DFT results

a Si dangling bond (backed by three N) with added O near the interface of Si3N4 on the polar faces of GaN, 1.0 Å into the amorphous Si3N4 from interface 2, the N face, (000-1), of GaN against Si3N4 by DFT (r2SCAN) (remark: one site in one model; the site was built around H, so may be tight; a lower structure may be missing; the passivant also bonds to other atoms; its rebonding leaves an atom further out short of a bond; not checked against measurements) => binding energy with respect to atomic O (positive = exothermic binding), q = +1 → +1 5.35 eV, binding energy relative to an isolated O atom (positive if bound) with the Fermi level at the valence band maximum of GaN 5.35 eV
As vacancy with added O near the Al2O3/Ga-terminated GaAs(001) interface, depth 1.7 Å in GaAs from interface 1, upper cation-terminated GaAs(001)/Al2O3 interface by HISS (remark: one site in one model; the defect moves or rebonds away from this site; includes a wider rearrangement of the stack; a lower state of another sort isn't counted; not checked against measurements) => binding energy with respect to atomic O (positive = exothermic binding), q = +1 → +1 5.91 eV, binding energy relative to an isolated O atom (positive if bound) with the Fermi level at the valence band maximum of GaAs 5.91 eV, O removal energy referenced to the free atom at EF = (Ec + Ev)/2 of GaAs (positive if bound) 5.91 eV
Ge dangling bond (backed by three O) with added O near the interface of GeO2 on Ge(001), d_int = 3.6 Å (in a-GeO2, from interface #2) by hybrid DFT (HSE06) (remark: one site in one model; the site was built around H, so may be tight; a lower structure may be missing; the passivant also bonds to other atoms; not checked against measurements) => binding energy with respect to atomic O (positive = exothermic binding), q = +1 → +1 5.39 eV, binding energy relative to an isolated O atom with the Fermi level at the Ge valence band maximum (positive = bound) 5.39 eV
O-decorated V_N near the interface between Al2O3 and Al0.25Ga0.75N(0001), Al2O3/Al0.25Ga0.75N interface 1, gallium-polar (0001) orientation of the Al0.25Ga0.75N, 1.5 Å into the Al0.25Ga0.75N by hybrid DFT (HSE06) (remark: one site in one model; not checked against measurements) => binding energy with respect to atomic O (positive = exothermic binding), q = 0 → 0 7.32 eV, binding energy with respect to atomic O (positive = exothermic binding), q = -1 → -1 7.10 eV